DFT results

compound; case; method; remark; shortest bond from adsorbate C to surface Ni [angstrom]; shortest bond from adsorbate C to surface O [angstrom]; largest change in d(C–F) from the free to the adsorbed molecule [angstrom]
CF2 adsorbate on a clean NiO(100) substrate; molecularly adsorbed at 0.73 per nm²; r2SCAN+rVV10; no Hubbard U; 1.94; 1.41; 0.104